r²SCAN molecular dynamics run on clean (100) surface of TiN, one impact of a neutral 25 eV O atom, perpendicular incidence, aimed at a spot 0.1 Å from the uppermost Ti, trajectory missing an Ti at 0.2 Å depth by 0.10 Å and an N at 2.2 Å depth by 0.10 Å, substrate temperature 0 K, depths below the highest host atom, negative above it (remark: the pseudopotentials make the closest collision's repulsion too high; one trajectory, not a mean) finished: depth of the projectile (at 0.5 fs) = -3.01 Å, depth of the projectile (at 4.1 fs) = -2.38 Å, depth of the projectile (at 7.6 fs) = -1.75 Å, depth of the projectile (at 11 fs) = -1.13 Å, depth of the projectile (at 13 fs) = -0.88 Å, depth of the projectile (at 18.4 fs) = -1.27 Å